TiVO4 in P21/m was studied in DFT (PBEsol), where its largest on-site spin moment equals 0.708 Bohr magnetons.